Q: What does PBEsol give for TaNi2 (No. 65)?
A: The frequency of the lowest Γ-point optical mode (negative values denote imaginary frequencies) is 98.16 1/cm.

Task: estimate the r2SCAN result for Fe3PdO (Pm-3m).
Answer: total magnetic moment per atom 1.75 Bohr magnetons per atom

Task: estimate the optPBE-vdW result for InSnTe3 (P-31m).
Answer: mean atomic volume 36.4 Å^3/atom

Q: What does HSE06 give for Hf2V3Rh (R-3m)?
A: The mean density of states in a window of roughly ±0.2 eV centred on EF is 0.289 states/eV per atom.

Q: What does DSH give for ScInN2 (No. 166)?
A: The theoretical energy band gap is 3.21 eV.

Task: estimate the PBEsol result for TaVMoRu (No. 99).
Answer: mean density of states in a window of roughly ±0.2 eV centred on EF 0.463 states/eV per atom, Fermi-surface average of vF 3.751 10⁵ m/s, Hill shear modulus 108.1 GPa, Young's modulus (Voigt–Reuss–Hill average) 284.5 GPa, C11 448.5 GPa and C12 160.0 GPa

Q: What does r2SCAN give for Cd3Mg3S2Se4 (P3m1) (remark: doubtful)?
A: The κL,c(300 K) is 4.615 W/(m K).

Task: estimate the PBEsol result for RuCoAl (No. 63).
Answer: E_f -0.17 eV atom⁻¹

Q: What does HSE06 give for RuGa2 (No. 70) (at 9 GPa)?
A: The theoretical energy band gap is 0.65 eV.
Experiment gives RuGa2 (Fddd) at ambient pressure a band gap of 0.42 eV (thermal gap).

Task: estimate the LDA result for BeZn3O4 (No. 121).
Answer: mean atomic volume 9.9 Å^3/atom

Task: estimate the PET-MAD-S 1.6 (machine-learned potential) result for tricalcium tungstate (No. 14) (+0.75% [100]/[010] shear strain).
Answer: E_strain 0.158 meV per atom and σ_shear 0.537 GPa

Task: estimate the PBEsol result for La3GeTe2 (No. 164).
Answer: mean density of states in a window of roughly ±0.2 eV centred on EF 0.408 states/eV per atom, Hill shear modulus 31.05 GPa, Young's modulus (Voigt–Reuss–Hill average) 79.25 GPa, C11 101.4 GPa, C12 30.68 GPa and C13 47.22 GPa

Task: estimate the LDA result for YSc2Rh3Ni3In3 (No. 44) (remark: doubtful: it includes the strain energy of another functional's geometry).
Answer: energy of mixing ΔE_mix (reference states: ScRhNiIn and YRhNiIn, both in space group F-43m) 3.700 meV per atom

Q: What does HSE06 give for CaAsH (No. 11) (lattice fixed to that of SrAsH)?
A: The theoretical smallest direct gap is 1.605 eV.

Q: What does vdW-DF3-opt2 give for BiSbTe2I2 (No. 6)?
A: The mean atomic volume is 37.0 Å^3/atom.

Task: estimate the vdW-DF-cx result for TiTaCu (No. 129).
Answer: mean density of states in a window of roughly ±0.2 eV centred on EF 0.911 states/eV per atom